At the DFT (LDA) level, the (110) surface of B1 ZrN (film thickness 9.6 Å) shows a surface energy of 3.02 J/m².
At the DFT (LDA) level, the (010) surface of monoclinic NiFeB2 (space group P2_1/m) (film thickness 9.0 Å) (remark: doubtful: it includes the strain energy of another functional's geometry) shows a surface energy of 3.57 J/m².
At the DFT-r2SCAN level, the (0001) surface of VAlO3 (space group R-3) (9.1 Å film) (remark: doubtful: it includes the strain energy of another functional's geometry) shows a surface energy of 1.89 J/m².
At the DFT-PBEsol level, the (11-20) surface of rhombohedral GeSiCSn (space group R3m) (film thickness 9.4 Å) (remark: doubtful: it includes the strain energy of another functional's geometry) shows a surface energy of 1.18 J/m².
At the DFT-PBE level, the (100) surface of T′-CuLa2O4 (film thickness 8.0 Å) shows a surface energy of 0.92 J/m².
At the DFT (LDA) level, the (001) surface of BaAg2TiSe4 (space group I222) (4.2 Å film) (remark: doubtful: it includes the strain energy of another functional's geometry) shows a surface energy of 0.46 J/m².
At the PET-OMAD-S (machine-learned potential) level, the (010) surface of SnIn (space group C2/m) (11.8 Å film) shows a surface energy of 0.46 J/m².
According to MACE-MPA-0 (machine-learned potential), the (10-10) surface of TiVC2 (space group R-3m) (3.5 Å film) has a surface energy of 2.84 J/m².
According to DFT-PBEsol, the (100) surface of tetragonal Zn5SeTe4 (space group I-4) (film thickness 18.9 Å) has a surface energy of 0.63 J/m².
At the DFT-PBE level, the (11-20) surface of hexagonal WHfN2 (space group P-6m2) (film thickness 4.4 Å) shows a surface energy of 2.47 J/m².
At the MEAM (force field) level, the (311) surface of Rh (space group Fm-3m) (4.6 Å film) shows a surface energy of 2.95 J/m².
At the DFT-PBE level, the (110) surface of cubic W3Fe (space group Fm-3m) (film thickness 8.7 Å) (remark: doubtful: it includes the strain energy of another functional's geometry) shows a surface energy of 2.99 J/m².
At the DFT-r2SCAN level, the (110) surface of BaThTe4 (space group C2/m) (17.1 Å film) shows a surface energy of 0.60 J/m².
According to DFT-r2SCAN, the (11-20) surface of Pb4SnSe5 (space group R-3m) (6.4 Å film) (remark: doubtful: it includes the strain energy of another functional's geometry) has a surface energy of 0.52 J/m².
According to DFT (LDA), the (001) surface of pyrite-type CuSe2 (film thickness 12.0 Å) has a surface energy of 0.36 J/m².
At the DFT-PBE level, the (101) surface of tetragonal TiH2 (film thickness 5.1 Å) shows a surface energy of 1.28 J/m².
According to MACE-MPA-0+D3(BJ) (machine-learned potential), the (100) surface of wurtzite-derived MgGeN2 (film thickness 5.5 Å) has a surface energy of 1.99 J/m².
At the DFT-PBEsol level, the (010) surface of alpha-Bi2O3 (space group P21/c) (8.1 Å film) shows a surface energy of 0.34 J/m².
At the MACE-MPA-0 (machine-learned potential) level, the (010) surface of K2PdO2 (space group Immm) (5.3 Å film) shows a surface energy of 0.34 J/m².
At the PBE+D3 level, the (11-20) surface of rhombohedral ZnMgO2 (space group R-3m) (film thickness 4.5 Å) (remark: doubtful: it includes the strain energy of another functional's geometry) shows a surface energy of 2.37 J/m².
According to MACE-MPA-0 (machine-learned potential), the (11-20) surface of rhombohedral Al3Ni (space group R-3m) (film thickness 7.2 Å) has a surface energy of 1.18 J/m².
According to DFT-PBEsol, the (110) surface of rock-salt PbTe (space group Fm-3m) (11.5 Å film) has a surface energy of 0.43 J/m².
At the DFT-PBE level, the (10-10) surface of trigonal Nb2C (space group P-3m1) (film thickness 5.4 Å) shows a surface energy of 3.01 J/m².
At the DFT-PBE level, the (010) surface of orthorhombic W2Si3Ge (space group Amm2) (film thickness 6.9 Å) shows a surface energy of 2.05 J/m².
According to DFT-PBEsol, the (100) surface of orthorhombic Al2GaSb3 (space group Imm2) (film thickness 6.5 Å) has a surface energy of 0.63 J/m².
According to PET-OMAD-S (machine-learned potential), the (100) surface of beta-Ga2O3 (film thickness 12.1 Å) has a surface energy of 0.55 J/m².
According to SevenNet-0 (machine-learned potential), the (110) surface of Heusler AlMn2V (film thickness 8.1 Å) has a surface energy of 2.24 J/m².
At the DFT-PBE level, the (100) surface of orthorhombic Zn4MgSeTe4 (space group Imm2) (film thickness 6.5 Å) shows a surface energy of 0.27 J/m².
According to DFT-PBE, the (11-20) surface of trigonal Ga2CO (space group P3m1) (film thickness 10.0 Å) has a surface energy of 1.02 J/m².
At the DFT-PBEsol level, the (010) surface of orthorhombic HfTiCrN3 (space group Imm2) (film thickness 4.3 Å) shows a surface energy of 1.35 J/m².
According to DFT-PBEsol, the (001) surface of FeSi-type GaPt (film thickness 5.0 Å) (remark: doubtful: it includes the strain energy of another functional's geometry) has a surface energy of 1.29 J/m².
At the DFT-PBE level, the (010) surface of sinoite (Si2N2O) (film thickness 11.1 Å) shows a surface energy of 2.01 J/m².